Computed values

| Crystal | Case | Theory | Remark | ΔE_seg for the lowest-energy segregation site, bulk NiAl substitutional reference (negative = attractive) [eV] |
|---|---|---|---|---|
| substitutional Cu at the Al site of the Σ5 (310)[001] symmetric tilt grain boundary in CsCl-type NiAl | one solute atom per 0.78 nm² | RPBE | not checked against measurements | -0.46 |